Computed values

Task: estimate the r2SCAN result for In5YN6 (P31m).
Answer: effective mass of electrons 0.12 mₑ

Q: What does r²SCAN+D3(BJ) give for In2GaAlSb4 (Cm)?
A: The effective mass of electrons is 0.03 mₑ.

Task: estimate the PBEsol+D3(BJ) result for ordered Cd0.5Zn0.5Te (P-4m2, #115) (under uniaxial strain of +1.6% in the [001] direction, other dimensions fixed).
Answer: effective mass of electrons 0.08 mₑ

Task: estimate the PBE result for magnesium oxide (MgO) (P4_2/mnm, #136) (+1% [001] uniaxial strain).
Answer: effective mass of electrons 0.36 mₑ